First-principles data

At the RPA@r2SCAN level, cubic Hf4O (Pm-3m) shows a ΔEf of -1.07 eV per atom. At the PBEsol level, Mg2HgZnTe4 (R3m) shows an atomic volume of 32.3 Å³/atom. According to HSEsol, Ga3AsSb2 (Pmm2) has a calculated min. direct gap of 0.601 eV. According to PET-MAD-S 1.6+D3(BJ) (machine-learned potential), hexagonal phosphorus(III) chloride (P63) (P = 0.5 GPa) has an atomic volume of 27.7 Å³/atom. At the PBEsol level, orthorhombic AuPdRhZr (Pmmm) shows a N(E) within ~0.2 eV of EF of 0.178 states/eV per atom, a Fermi-surface average of vF of 3.825 10⁵ m/s, a G_VRH of 96.07 GPa, a Young's modulus (Voigt–Reuss–Hill average) of 249.5 GPa, a VRH Poisson's ratio of 0.299 and an isotropic aggregate VP of 5.080 km s⁻¹. At the r2SCAN level, orthorhombic CuSb2 (Pnnm) shows a N(E) within ~0.2 eV of EF of 0.456 states/eV per atom. According to PBEsol, Sn2Ta3SbO12 (P1) has an isotropic aggregate VP of 5.069 km s⁻¹, a polycrystalline transverse sound velocity of 2.919 km s⁻¹ and a θD from the mean sound velocity of 411.7 K. At the vdW-DF3-opt1 level, monoclinic selenium oxydifluoride (P21/m) (remark: without LO-TO splitting) shows a highest optical phonon frequency at Γ of 992 cm^-1. At the LDA level, MgCu2SiTe4 (I-42m) (remark: doubtful) shows an electron effective mass of 0.28 m₀. At the PBEsol level, cubic Ba6S6Se2Zr (Fm-3m) shows a ΔEf of -2.00 eV per atom. At the LDA level, rhombohedral ordered SnS0.5Te0.5 (R-3m) (P = 2 GPa) shows a wavenumber of the lowest-lying optical phonon at the Brillouin zone centre (negative if imaginary) of 16.87 cm^-1. At the HSE06 level, tetragonal CuPt2Y (P4/mmm) shows an atomic volume of 16.7 Å³/atom. At the SCAN level, rhombohedral ordered Ge0.125Si0.875 (R3) shows a calculated Eg of 0.00 eV. According to HSE06, Pb4Cd2S3Se3 (C2/m) has an atomic volume of 25.9 Å³/atom. According to PBEsol+DMFT, tetragonal ScSiV (P4/nmm) has a largest persistent d-electron local moment in the paramagnet of 0.267 Bohr magnetons, a largest unscreened (instantaneous) d-shell local moment of 1.882 Bohr magnetons and a quasiparticle mass enhancement of 1.122. At the r2SCAN level, Be2Zn4S2TeSe3 (C2) shows a mean bond length at the Be site for 4-fold coordination of 2.247 Å. At the AM05 level, monoclinic Au2CdGeS3Se (Cm) shows a calculated Eg of 0.38 eV. According to PET-OMAD-S (machine-learned potential), rhombohedral Au2In3Sn (R3m) has a G_VRH of 12.31 GPa, a Young's modulus (Voigt–Reuss–Hill average) of 34.81 GPa, a C11 of 84.02 GPa, a C12 of 59.73 GPa, a C13 of 59.63 GPa and a C33 of 83.37 GPa. At the optB86b-vdW level, orthorhombic HfIn3Nb2Ti6 (Cmmm) (remark: doubtful: it includes the strain energy of another functional's geometry) shows a ΔEf of -0.13 eV per atom. At the HSE06+D3 level, monoclinic BrClI6Mg4 (Cm) shows a ρ_calc of 4.073 g/cm^3, a mean nearest-neighbour distance of 2.755 Å, an a of 13.96 Å, a cell parameter along the b axis of 8.126 Å, a lattice parameter c of 9.825 Å and a conventional-cell β of 134.5 deg. At the HSE06 level, monoclinic Ga2SSeTe (Cc) shows a mean bond length at the S site for 3-fold coordination of 2.342 Å and a mean bond length at the Te site for 3-fold coordination of 2.654 Å. At the G0W0+BSE level, rhombohedral CaF6Mn (R-3m) (keeping the SrMnF6 lattice) shows a lowest direct exciton binding energy of 4.655 eV, a lowest dipole-allowed exciton energy of 6.054 eV and a BSE refractive index at 589 nm of 1.560. According to r2SCAN, tetragonal AlMo2W (P4/mmm) has a N(E) within ~0.2 eV of EF of 0.838 states/eV per atom, a Fermi-surface average of vF of 3.496 10⁵ m/s, a G_VRH of 85.93 GPa, a Young's modulus (Voigt–Reuss–Hill average) of 229.8 GPa, a C11 of 313.8 GPa and a C12 of 192.7 GPa. According to PBEsol+DMFT, TaMnIr2 (P4/mmm) has a largest persistent d-electron local moment in the paramagnet of 1.992 Bohr magnetons and a largest unscreened (instantaneous) d-shell local moment of 2.668 Bohr magnetons. According to PBEsol, monoclinic AgC2KN2 (C2/m) has a static εr of 3.7. According to AM05, Ga2Al2P3N (R3m) has a calculated min. direct gap of 0.302 eV. According to HSE06, rhombohedral Ca2Pt3Rh (R-3m) has a wavenumber of the lowest-lying optical phonon at the Brillouin zone centre (negative if imaginary) of 76.53 cm^-1. At the r2SCAN level, orthorhombic BiMgPSn (I212121) (remark: doubtful: the gap is so narrow that the bands may be inverted) shows a directionally averaged hole effective mass (harmonic mean) of 0.085 m₀. According to r2SCAN, cubic CGaTi3 (Pm-3m) has a wavenumber of the lowest-lying optical phonon at the Brillouin zone centre (negative if imaginary) of 163.8 cm^-1. At the AM05 level, LiAgS (F-43m) shows a directionally averaged hole effective mass (harmonic mean) of 0.287 m₀, a G_VRH of 23.15 GPa, a Young's modulus (Voigt–Reuss–Hill average) of 61.24 GPa, a C11 of 85.93 GPa and a C12 of 43.50 GPa. According to LAK, rhombohedral BaI6K2Sr (R3) (-0.5% (0001) biaxial strain) has a calculated min. direct gap of 4.570 eV. According to HSE06, trigonal Al6As2P3Sb (P3m1) (remark: doubtful: it includes the strain energy of another functional's geometry) has a ΔEf of -0.58 eV per atom.